Simulation summary

compound & space group & theory & computed band gap [eV] \\
\hline
CsAgTe & C2/m & HSE & 1.57 \\
Mg$_{3}$Si$_{2}$O$_{5}$(OH)$_{4}$ & P31m & r²SCAN & 5.07 \\